Calculated properties

DFT (r2SCAN) run on amorphous In-Ga-Zn oxide (In:Ga:Zn = 2:1:3), O atom (bonded to 2 In and 2 Zn; 3.01 Å from the defect) at an O vacancy (charge +2; the missing O was bonded to 1 In, 1 Ga and 2 Zn; nearest metals Zn at 2.1 Å, Zn at 2.2 Å, In at 2.4 Å, Ga at 2.5 Å and In at 3.0 Å) (remark: not checked against measurements; a learned potential made the glass; without the cell's charged background, about 0.2 eV higher per unit of positive charge; with the core hole its sign may differ) finished: initial-state O 1s core-level binding energy shift relative to the O average in the defect-free film = 0.06 eV, defect-induced initial-state shift in the O 1s binding energy of the same atom = 0.38 eV
DFT (r2SCAN) run on amorphous indium zinc oxide with an atomic In:Zn ratio of 2:1, O atom (neighbours In at 2.14 Å (which has 6 O), In at 2.15 Å (4 O), In at 2.22 Å (6 O); 2.65 Å from the defect) at interstitial H (charge -1; as H on metal; nearest metals Zn at 1.7 Å, In at 1.8 Å, Zn at 3.0 Å, In at 3.2 Å and In at 3.3 Å) (remark: not checked against measurements; a learned potential made the glass; usually not the lowest form at this charge; without the cell's charged background, about 0.2 eV higher per unit of positive charge; with the core hole its sign may differ) finished: initial-state O 1s core-level binding energy shift relative to the O average in the defect-free film = 0.23 eV, defect-induced initial-state shift in the O 1s binding energy of the same atom = -0.31 eV
DFT (r2SCAN) run on amorphous InGaZnO4 of low density (5.24 g/cm³), O atom (bonded to 2 In and 1 Ga; 3.77 Å from the defect) at an O vacancy (charge 0; the missing O was bonded to 1 In, 1 Ga and 1 Zn; nearest metals In at 1.4 Å, Ga at 1.4 Å, Zn at 2.6 Å, Zn at 3.4 Å and Zn at 3.5 Å) (remark: not checked against measurements; a learned potential made the glass; with the core hole its sign may differ) finished: initial-state O 1s core-level binding energy shift relative to the O average in the defect-free film = -0.04 eV, defect-induced initial-state shift in the O 1s binding energy of the same atom = 0.01 eV
DFT (r2SCAN) run on a-In–Ga–Zn–O with cation ratio In:Ga:Zn = 5:1:3, O atom (bonded to 3 In and 1 Zn; 3.52 Å from the defect) at interstitial H (charge -1; as H on metal; nearest metals Zn at 1.7 Å, In at 2.0 Å, In at 3.0 Å, Zn at 3.1 Å and In at 3.5 Å) (remark: not checked against measurements; a learned potential made the glass; usually not the lowest form at this charge; without the cell's charged background, about 0.2 eV higher per unit of positive charge; with the core hole its sign may differ) finished: initial-state O 1s core-level binding energy shift relative to the O average in the defect-free film = 0.07 eV, defect-induced initial-state shift in the O 1s binding energy of the same atom = -0.20 eV
DFT (r2SCAN) run on a-In–Ga–Zn–O with cation ratio In:Ga:Zn = 1:3:6, O atom (bonded to 1 In, 1 Ga and 2 Zn; 3.53 Å from the defect) at interstitial H (charge -1; as H on metal; nearest metals Zn at 1.6 Å, Zn at 1.7 Å, Ga at 2.3 Å, Zn at 2.8 Å and In at 3.1 Å) (remark: not checked against measurements; a learned potential made the glass; usually not the lowest form at this charge; without the cell's charged background, about 0.2 eV higher per unit of positive charge; with the core hole its sign may differ) finished: initial-state O 1s core-level binding energy shift relative to the O average in the defect-free film = 0.03 eV, defect-induced initial-state shift in the O 1s binding energy of the same atom = -0.18 eV
DFT (r2SCAN) run on a-In–Ga–Zn–O with cation ratio In:Ga:Zn = 2:1:2, O atom (bonded to 2 In and 1 Ga; to 3 In and 1 Ga without the defect; 2.84 Å from the defect) at an O vacancy holding one H (charge +1; as H on metal; the missing O was bonded to 1 In, 1 Ga and 1 Zn; nearest metals Ga at 1.8 Å, Zn at 1.9 Å, In at 2.2 Å, In at 3.5 Å and Ga at 3.5 Å) (remark: not checked against measurements; a learned potential made the glass; without the cell's charged background, about 0.2 eV higher per unit of positive charge; with the core hole its sign may differ) finished: initial-state O 1s core-level binding energy shift relative to the O average in the defect-free film = 0.26 eV, defect-induced initial-state shift in the O 1s binding energy of the same atom = 0.10 eV
DFT (r2SCAN) run on a-In–Ga–Zn–O with cation ratio In:Ga:Zn = 2:1:1, O atom (bonded to 1 In and 2 Ga; 2.89 Å from the defect) at an O vacancy holding two H (charge +2; as one H on metal and a hydroxyl; the missing O was bonded to 3 In and 1 Zn; nearest metals Zn at 1.8 Å, In at 2.1 Å, In at 2.4 Å, In at 2.4 Å and Ga at 3.8 Å) (remark: not checked against measurements; a learned potential made the glass; without the cell's charged background, about 0.2 eV higher per unit of positive charge; with the core hole its sign may differ) finished: initial-state O 1s core-level binding energy shift relative to the O average in the defect-free film = 0.30 eV, defect-induced initial-state shift in the O 1s binding energy of the same atom = 0.41 eV
DFT (r2SCAN) run on a-In–Ga–Zn–O with cation ratio In:Ga:Zn = 3:1:1, O atom (bonded to 2 In, 1 Ga and 1 Zn; 3.04 Å from the defect) at interstitial H (charge +1; as a hydroxyl; nearest metals Ga at 2.4 Å, Zn at 2.7 Å, Zn at 2.8 Å, Zn at 2.9 Å and Ga at 3.0 Å) (remark: not checked against measurements; a learned potential made the glass; without the cell's charged background, about 0.2 eV higher per unit of positive charge; with the core hole its sign may differ) finished: initial-state O 1s core-level binding energy shift relative to the O average in the defect-free film = -0.06 eV, defect-induced initial-state shift in the O 1s binding energy of the same atom = 0.07 eV
DFT (r2SCAN) run on a-In–Ga–Zn–O with cation ratio In:Ga:Zn = 3:1:2, O atom (bonded to 3 In; 3.38 Å from the defect) at interstitial H (charge +1; as a hydroxyl; nearest metals Ga at 2.4 Å, In at 2.6 Å, In at 2.6 Å, Zn at 2.7 Å and In at 2.8 Å) (remark: not checked against measurements; a learned potential made the glass; without the cell's charged background, about 0.2 eV higher per unit of positive charge; with the core hole its sign may differ) finished: initial-state O 1s core-level binding energy shift relative to the O average in the defect-free film = -0.50 eV, defect-induced initial-state shift in the O 1s binding energy of the same atom = 0.29 eV
DFT (r2SCAN) run on amorphous In-Zn oxide (In:Zn = 1:2), O atom (bonded to 2 In and 2 Zn; 2.99 Å from the defect) at an O vacancy holding two H (charge +2; as one H on metal and a hydroxyl; the missing O was bonded to 2 In and 2 Zn; nearest metals Zn at 2.0 Å, In at 2.1 Å, In at 2.6 Å, Zn at 3.0 Å and Zn at 3.0 Å) (remark: not checked against measurements; a learned potential made the glass; without the cell's charged background, about 0.2 eV higher per unit of positive charge; with the core hole its sign may differ) finished: initial-state O 1s core-level binding energy shift relative to the O average in the defect-free film = 0.37 eV, defect-induced initial-state shift in the O 1s binding energy of the same atom = 0.12 eV
DFT (r2SCAN) run on a-In–Ga–Zn–O with cation ratio In:Ga:Zn = 1:1:4, O atom (bonded to 1 In and 3 Zn; 3.20 Å from the defect) at interstitial H (charge +1; as a hydroxyl; nearest metals Zn at 2.5 Å, In at 2.6 Å, Ga at 2.7 Å, In at 2.8 Å and Zn at 2.9 Å) (remark: not checked against measurements; a learned potential made the glass; without the cell's charged background, about 0.2 eV higher per unit of positive charge; with the core hole its sign may differ) finished: initial-state O 1s core-level binding energy shift relative to the O average in the defect-free film = 0.03 eV, defect-induced initial-state shift in the O 1s binding energy of the same atom = 0.03 eV
DFT (r2SCAN) run on a-In–Ga–Zn–O with cation ratio In:Ga:Zn = 4:2:3, O atom (bonded to 3 In and 1 Zn; 3.95 Å from the defect) at an O vacancy (charge 0; the missing O was bonded to 4 In; nearest metals In at 2.2 Å, In at 2.2 Å, In at 2.4 Å, In at 2.4 Å and In at 3.1 Å) (remark: not checked against measurements; a learned potential made the glass; with the core hole its sign may differ) finished: initial-state O 1s core-level binding energy shift relative to the O average in the defect-free film = 0.43 eV, defect-induced initial-state shift in the O 1s binding energy of the same atom = 0.23 eV